DFT results

With DFT-r2SCAN, we obtain for SrAu5Hg in I-4m2 an elastic shear modulus of 16 GPa and a Young's modulus of 46 GPa.
Calculations on Nb15PbB16 in Cmm2 with DFT-r2SCAN yield a formation energy of -0.66 eV atom⁻¹.
Calculations on Ti2Rh3Cu in P-3m1 with DFT-r2SCAN yield a magnetization M of 0.00 Bohr magnetons per atom.
Calculations on Mg2CdZnS4 in I-42m with r²SCAN+U, scaled to measurement yield a r²SCAN+U emission energy Eem of Mn²⁺ of 2.26 eV.
Calculations on La4Al2O9 in P21/c with DFT-HSE06 yield a formation energy of -3.48 eV atom⁻¹.
With DFT-r2SCAN, we obtain for AlTi3N2 in P63/mmc a density of 4.64 g/cm3, a cohesive energy per atom of 6.04 eV atom⁻¹ and an electronic density of states at the Fermi level N(EF) of 0.50 per eV per atom.
Calculations on scheelite-type SrMoO4 in I41/a with derived from HSE06, and from the study of doping limits (r²SCAN+rVV10, against HSE06's band edges) yield a doping-limit window width of 4.58 eV.
With DFT-r2SCAN, we obtain for the (114) facet of Cu3Au4In in I4/mmm an electron work function of 4.79 eV.
With DFT-r2SCAN, we obtain for the (001) facet of Mn2Pd7Au3 in Fmmm an electron work function of 5.03 eV.
With DFT-r2SCAN, we obtain for the (001) facet of NdZrIr in P4/nmm an E_surf of 1.07 J/m^2.
Calculations on Ga8Si7CO28 in P1 with a learned potential, harmonic, on a structure that the potential relaxed and DFT didn't yield a MLIP-predicted lowest ω_opt(Γ) (< 0 if imaginary) of 94 cm^-1, a maximum phonon frequency at Γ from a machine-learned interatomic potential (no NAC) of 1231 cm^-1, a lowest phonon frequency at cell-doubling wavevectors from a machine-learning potential (negative if imaginary) of 67 cm^-1, an imaginary soft-mode frequency from an ML potential (most negative value, 0 if none) of 0 cm^-1, a highest phonon wavenumber calculated with a machine-learning force field of 1272 cm^-1 and an average phonon frequency from a machine-learning interatomic potential of 507 cm^-1.
With DFT-r2SCAN, we obtain for the (21-31) facet of h-zirconium ruthenium phosphide an E_surf of 2.04 J/m^2.
With DFT-HSE06, we obtain for PbY2Te4 in P2/m a theoretical electronic band gap of 1.73 eV.
Calculations on the (131) surface of TaNi5 in Cmmm (no spin) with r²SCAN+rVV10 yield an E_surf of 2.71 J/m^2.
Calculations on ScGa(BO3)2 in R-3 with DFT-r2SCAN yield a formation energy of -2.80 eV atom⁻¹.
Calculations on PdAu2Te6 in P-31m with r²SCAN+rVV10 yield an exfoliation energy (E_exf) of 53.1 meV Å⁻² and a non-dispersion part of the exfoliation energy of 33.8 meV Å⁻².